Simulation summary

Within RPBE on r2SCAN geometries, vacancy-assisted Sn migration in hafnium(III) nitride (space group Fm-3m) (substitutional on the N site, paired with V_N) (remark: the same calculation in r2SCAN missed its lab check) is found to have a diffusion activation energy at constant vacancy concentration of 2.48 eV.
the reaction Rh(EtCp)(cod)* + H* → Rh(cod)* + EtCpH* on Rh(111) precovered with 10.2 H per nm² (1.57 nm² cell, EtCpH: 1-ethylcyclopentadiene, cod: 1,5-cyclooctadiene) was studied in harmonic transition-state theory on RPBE//rev-vdW-DF2 (remark: the barrier may be too high, as the path starts above the reactants' lowest state; the path may rise further; a lower path may have been missed; only an estimate, as no saddle converged; may be too fast, as any rise to the separated fragments isn't counted), where its log10 of the forward rate coefficient in s⁻¹ per surface site at 200 °C, for unit coverages of the reactants equals -1.7, its log10 of the forward rate coefficient in s⁻¹ per surface site at 300 °C, for unit coverages of the reactants equals 0.9 and its log10 of the forward rate coefficient in s⁻¹ per surface site at 400 °C, for unit coverages of the reactants equals 2.6.
A substrate-free layer, 1.91 nm thick, parallel to the (110) plane of zirconium disilicide (space group Cmcm) ([1-10] transport at 300 K, 32-atomic-layer slab with two Si-terminated surfaces, each cleaved 0.37 Å above the underlying Si layer) was studied in PBEsol + non-self-consistent spin-orbit coupling on rescaled r2SCAN geometries (remark: not checked against measurements), where its ballistic-limit G/W (chemical potential shift Δμ = -0.2 eV) equals 3.28 G₀/nm, its ballistic-limit G/W (chemical potential shift Δμ = -0.1 eV) equals 4.04 G₀/nm, its ballistic-limit G/W (chemical potential shift Δμ = +0.1 eV) equals 3.67 G₀/nm and its ballistic-limit G/W (chemical potential shift Δμ = +0.2 eV) equals 4.07 G₀/nm.
Within DD-PBE0 on HSE06 geometries, a P–P defect pair (P(Si)–P(Si)) in sinoite (disilicon dinitride oxide) (spin-1/2 center with charge -1 and roughly C1 symmetry) (remark: this charge is never the stable one) is found to have a summed spin population Σρ(N) of 0.12 electrons, a summed spin population Σρ(O) of 0.14 electrons, a summed spin population Σρ(P) of 0.69 electrons and a summed spin population Σρ(Si) of 0.05 electrons.
Within optB88-vdW//rev-vdW-DF2, the reaction Si3H8* → SiH3SiHSiH3* + H* on Si-terminated IrSi(011) (axes b < a < c) precovered with 7.6 Si per nm² (slab area 1.57 × 10⁻¹⁴ cm² per cell) (remark: the same calculation in rev-vdW-DF2 missed its lab check on clean surfaces' barriers; it binds differently on the clean surface; the clean surface's value is doubtful) is found to have an E_TS(covered) − E_TS(clean), both relative to the gas phase of 0.12 eV.
Within r2SCAN+rVV10 with PBEsol's Born charges and ε∞, perovskite SrTiO3 with 1 Pb for Sr in 8 formula units (stress-free, space group R3, pseudocubic axes a ≤ b ≤ c, single domain at 0 K and fixed strain) (remark: this method missed its lab check; seems to include a switch that may be irreversible; the cell is polar, so this may be a frozen ferroelectric's response; omits the quantum motion that keeps real SrTiO3 non-polar) is found to have a relative permittivity ε_r in the c direction from the D–E chord between ±1 MV/cm of 284, a ΔP_c at 1 MV/cm (E ∥ c, stiffer sense) of 11.35 μC/cm², an energy storage density at 1 MV/cm in the stiffer direction along the c axis of 4.80 J/cm³, an induced polarization P_ind at E = 1 MV/cm (along c, softer polarity) of 38.80 μC/cm² and a dielectric energy storage density at 1 MV/cm along the more polarizable of the +c and −c directions of 5.62 J/cm³.
Within DFT (r2SCAN), a Zn atom (bonded to 5 O; 3.50 Å from the defect) at an O vacancy with one H 2.9 Å away (charge -1; as H on metal; the missing O was bonded to 1 Ga and 2 Zn; the metals nearest to the vacant site are Ga at 1.5 Å, Zn at 1.7 Å, Zn at 1.8 Å, Zn at 2.7 Å and Ga at 3.3 Å) in amorphous multicomponent oxide with In, Ga and Zn cations in a mole ratio of 1:3:6 (remark: not checked against measurements; a learned potential made the glass; metals trap two of the electrons, and in HSE06 such forms are almost never as stable as charge +1; without the cell's charged background, about 0.2 eV higher per unit of positive charge; with the core hole its sign may differ) is found to have a Zn 1s XPS binding energy shift (initial-state approximation) referenced to the mean of all Zn sites in the defect-free film of -0.25 eV and an initial-state Zn 1s core-level binding energy shift relative to the same atom in the defect-free structure of -0.35 eV.
Within rev-vdW-DF2, the band of the Si-O stretch of OH bonded to Si (the higher in wavenumber of 2 such; one mode per cell) at the reacting site after the step O-Hf(C5H5)2Cl* + H2O → O-Hf(C5H5)2(OH)* + HCl (earlier: HfCp2Cl2 binds at O-H and loses Cl as HCl) on α-cristobalite SiO2(101) with a single-silanol density of 4.9 nm⁻² (computational cell 1.6 nm² in area) (remark: not checked against measurements; the product may have lower forms) is found to have an infrared band strength per cell for out-of-plane polarisation of 53 km/mol.
Within r2SCAN ΔSCF, a Hf atom (bonded to 6 O at 2.05 to 2.18 Å and 1 H at 2.21 Å; bonded to the added H; 2.8 Å into the monoclinic HfO2(010) from the electrode's outer plane) at H on O's site (1.8 Å into the monoclinic HfO2(010) from the electrode's outer plane) in a stack of monoclinic HfO2(010) film with W(110) top and bottom electrodes and 5.6 × 10¹⁴ cm⁻² of extra oxygen (remark: atoms' shifts narrowly missed their lab check; one small model of the interface; includes a wider rearrangement of the stack; without the defect, a final state screened by an electron from the metal, up to 1 eV under the poorly screened one; a final state screened by an electron from the metal, up to 1 eV under the poorly screened one; the frozen core made Hf's shifts 21% too large in test molecules) is found to have a Hf 4f core-level shift (CLS) referenced to the same atom in the defect-free cell of -0.62 eV.
The 23 O atoms (those within 4 Å of the defect) at an O vacancy holding two H (charge 0; as two H on metals; the missing O was bonded to 3 In and 1 Ga; nearest metals Ga at 1.9 Å, In at 2.3 Å, In at 2.4 Å, In at 2.8 Å and Zn at 3.3 Å) in low-density non-crystalline InGaZnO4 (mass density 5.53 g/cm³) was studied in DFT (r2SCAN) (remark: not checked against measurements; a learned potential made the glass; includes a lasting rearrangement of the glass), where its mean initial-state O 1s core-level shift (CLS) in binding energy vs. the same atoms without the defect equals -0.07 eV.
subsurface O_i beneath Co/Si-terminated CoSi2(110) (weakest-bound O at 4.9 atoms/nm² (4/cell), most stable site at 2.15–4.3 Å depth, others still adsorbed) was studied in rev-vdW-DF2 (remark: this method missed its lab check on pure metals), where its energy with respect to surface-adsorbed O equals 2.23 eV.
Within rev-vdW-DF2, the reaction 2 NiCp(NO)(g) + 3 AlI3(g) + 21/2 H2(g) → Ni2Al3(s) + 2 CpH(g) + 2 NH3(g) + 2 H2O(g) + 9 HI(g) (remark: this method missed its lab check, putting depositions too far uphill) is found to have an electronic energy of reaction of -1.36 eV, a reaction free energy at 200 °C with each gas at 1 bar of -0.72 eV, a reaction free energy at 300 °C with each gas at 1 bar of -0.76 eV and a reaction free energy at 400 °C with each gas at 1 bar of -0.78 eV.
Within rev-vdW-DF2//r2SCAN+rVV10, the reaction Sn(HCOO)3* + F* → Sn vacancy + SnF(HCOO)3(g) at a top Sn atom (originally bonded to 6 F) on SnF4(001) (1.65 nm² cell) (remark: not checked against measurements) is found to have an E_des of the etch product of 2.69 eV.
Substitutional Mo on the Ag site at the 1/2⟨110⟩ edge dislocation in metallic silver (space group Fm-3m) (Burgers vector b = 1/2⟨110⟩, ξ = ⟨112⟩, glide on (111), linear defect density of 1 per 9.9 Å) was studied in r2SCAN on PBEsol geometries (remark: this method missed its lab check; only the best place tried, as it's hardly bound or is repelled), where its binding energy to the dislocation (positive = attractive) equals -0.06 eV.
Within DFT (LDA), α-In2Se3-type Ga2SeTe2 QL, atomic order Te-Ga-Se-Ga-Te (bottom first) (in a form with both metals fourfold, on its own relaxed lattice) (remark: not checked against measurements; the gap closes away from the polar form, so it's sensitive to the k-mesh) is found to have a relative energy with respect to the polar structure of -26.11 meV per 5-atom cell.
a single F atom inserted into amorphous Ti42C17N41 (ensemble average over cells, strongest binding site half occupied when equilibrated with ideal F2 gas) was studied in RPBE on rescaled r2SCAN geometries (remark: not checked against measurements; a site's energy may be too low, if the glass itself settled; a cell of the glass isn't fully settled; a most stable site has a host atom moved to another place, and a lower one may have been missed; the glass itself settled at a site, which makes this unsure; a learned potential made the glass), where its log₁₀[p_gas(25 °C)/bar] equals -120.4, its log₁₀[p_gas(100 °C)/bar] equals -94.5 and its log₁₀[p_gas(400 °C)/bar] equals -48.7.